Computed values

When bromine on the selenium site (BrSe) (next to 1 Cd and 3 Mg) in MgCdSe₂ in P6₃mc (25% Br doping) is calculated with PBE (remark: doubtful), the net spin moment of the cell is 0.151 μB and the largest spin moment on one atom is 0.017 μB.
When the neutral nitrogen vacancy (VN) (next to 1 Ge and 2 Si) in GeSi₅N₈ in I4̄ (simulation box of 28 atoms) is calculated with PBEsol, the net spin moment of the cell is 0.999 μB and the largest spin moment on one atom is 0.156 μB.
We ran PBEsol on Sb substituting for Mg in MgO in Fm-3m (1 in 16) and found that its net spin moment of the cell is 0.969 μB and its largest spin moment on one atom is 0.191 μB.
When a neutral copper-on-aluminum antisite defect (CuAl) in Cu₂AlGaO₄ in P3̄m1 (simulation box of 32 atoms) is calculated with PBE, the net spin moment of the cell is 1.982 μB and the largest spin moment on one atom is 0.754 μB.
When a neutral Cu interstitial in 1T-HfSe2 in P-3m1 (27-atom cell) is calculated with PBE+D3(BJ) (remark: doubtful), the net spin moment of the cell is 0.000 μB and the largest spin moment on one atom is 0.000 μB.
We ran PBE on a neutral Ga vacancy in ScGaN2 in R-3m (28-atom cell) (remark: doubtful) and found that its net spin moment of the cell is 0.446 μB and its largest spin moment on one atom is 0.053 μB.
We ran PBEsol on carbon on the nitrogen site (CN) (site 4 of 6) in Ga₂AlN₃ in Cm (8.33% C doping) (remark: doubtful) and found that its net spin moment of the cell is 0.122 μB and its largest spin moment on one atom is 0.033 μB.
When a neutral Hf vacancy (site 1 of 2) in GeHf3O8 in C2 (24-atom cell) is calculated with PBEsol, the net spin moment of the cell is 2 μB and the largest spin moment on one atom is 0.289 μB.